Compound & Space group & Case & Theory & Conduction-band effective mass [m0] \\
\hline
alpha-GaPO4 & P3121 & -2% biaxial strain in the (0001) plane & PBE & 0.51 \\